Crystal  Space group  Case  Theory  Remark  Energy of substitution [eV]
Mg₂InAl₃O₈  C2/m, no. 12  Sc dopant on an Al site (ScAl) (4-fold site), 1 out of 6  DFT (r2SCAN)  -  -0.79
Ti₃Sn  Pm-3m, no. 221  Cr dopant on a Sn site (CrSn), 1 out of 8  optB86b-vdW  doubtful: it includes the strain energy of another functional's geometry  1.49
B2 IrAl  -  Pt dopant on an Al site (PtAl), 1 out of 16  OFR2  -  2.81
alpha-vanadia  -  Li dopant on a vanadium site (Li_{V}), 1 out of 8  N12  doubtful: it includes the strain energy of another functional's geometry  5.70
Ga₂Al₃N₃P₂  R3m, no. 160  S dopant on a P site (SP) (next to 1 Al and 3 Ga), 1 out of 8  DFT (r2SCAN)  -  -0.55
chalcopyrite magnesium germanium diphosphide  -  Rh dopant on a Mg site (RhMg), 1 out of 8  DFT (r2SCAN)  -  1.37
Y₂FePt₃Si₄  C222, no. 21  La dopant on an Y site (LaY), 1 out of 6  optB88-vdW  doubtful: it includes the strain energy of another functional's geometry  0.25
B5N3P2  Imm2, #44  B-site Zn (next to 4 N), 1 in 35  TM  doubtful: it includes the strain energy of another functional's geometry  1.18
HfTi₂N₃  P4/nmm, no. 129  S dopant on a N site (SN) (next to 6 Ti), 1 out of 24  DFT (LDA)  doubtful: it includes the strain energy of another functional's geometry  2.74
kesterite-type copper zinc tin selenide  -  Sb dopant on a Cu site (SbCu) (site 1 of 2), 1 out of 8  vdW-DF3-opt1  doubtful: it includes the strain energy of another functional's geometry  2.07
Sr2Pd3CuSb4  P-4m2  Bi substituting for Sb (site 3 of 3), 1 in 16  PET-OMAD-S (machine-learned potential)  -  0.48
FePt3  P4/mmm  Ir substituting for Pt (site 2 of 2), 1 in 24  mBEEF  doubtful: it includes the strain energy of another functional's geometry  0.53
Fe3Pd13  Amm2  Ag substituting for Pd (site 3 of 7), 1 in 26  PET-OMat-S (machine-learned potential)  -  0.22
Ag₂HgSnSe₂Te₂  Fmm2, no. 42  Cd dopant on a Hg site (CdHg), 1 out of 4  hybrid DFT (HSE06)  -  -0.74
bismuth oxytelluride  I4/mmm, no. 139  Cl dopant on an O site (ClO), 1 out of 10  DFT (r2SCAN)  doubtful  2.29
Fr₂WOCl₅  I4mm, no. 107  S dopant on an O site (SO), 1 out of 4  DFT-PBEsol  -  2.53
YCuIn  P31m  Fe substituting for Cu (next to 3 In and 6 Y), 1 in 9  DFT (r2SCAN)  -  1.13
CdHgZn₂Te₄  Pmm2, no. 25  Mg dopant on a Zn site (MgZn), 1 out of 8  DFT-PBEsol  -  -0.84
Ga₄P₃As  Cmc2₁, no. 36  Si dopant on an As site (SiAs), 1 out of 4  DFT-PBEsol  -  1.42
Mg2Zn6S5Se3  P3m1  Li substituting for Zn (site 3 of 6), 1 in 18  SevenNet-0 (machine-learned potential)  -  -0.38
Ta3Ti2VC6  P-1  Hf substituting for Ta (site 2 of 2), 1 in 6  PET-MAD-S 1.6 (machine-learned potential)  -  -0.57
SiGe  P4122  Sb substituting for Si, 1 in 32  r2SCAN+SOC  doubtful  0.95
Ta₃Nb₅C₄N₄  Cm, no. 8  O dopant on a N site (ON) (site 4 of 4), 1 out of 12  DFT (r2SCAN)  -  -1.53
corundum-type indium sulphide  -  Ti dopant on an In site (TiIn), 1 out of 16  r2SCAN+rVV10  doubtful: it includes the strain energy of another functional's geometry  -1.61
Sn₃As₂Se₆  P-3, no. 147  Pb dopant on a Sn site (PbSn) (6-fold site), 1 out of 9  DFT (r2SCAN)  -  -0.59
AgAsO3  R-3  Cu substituting for Ag, 1 in 8  OFR2  doubtful: it includes the strain energy of another functional's geometry  0.09
Tl₂ZrF₆  P-3m1, no. 164  In dopant on a Tl site (InTl), 1 out of 6  LAK  doubtful: it includes the strain energy of another functional's geometry  0.37
Ga₂AlSb₃  P31m, no. 157  Pb dopant on an Al site (PbAl), 1 out of 6  DFT (LDA)  doubtful: it includes the strain energy of another functional's geometry  1.14
RaBiO₂I  Cmcm, no. 63  Te dopant on an I site (TeI), 1 out of 8  AM05  doubtful: it includes the strain energy of another functional's geometry  2.30
Sr₅Bi₃  P6₃/mcm, no. 193  Ba dopant on a Sr site (BaSr) (3-fold site), 1 out of 20  DFT-PBEsol  -  0.02
MgPb4S5  C2/m  Au substituting for Pb (site 1 of 2), 1 in 12  DFT-PBEsol  doubtful  1.91
V₆SnGe  Pm-3, no. 200  Ga dopant on a Sn site (Ga_{Sn}), 1 out of 4  DFT (r2SCAN)  -  -0.60